chromic arsenate (CrAsO4) (space group Imma) | r2SCAN+U | magnetisation 0.15 T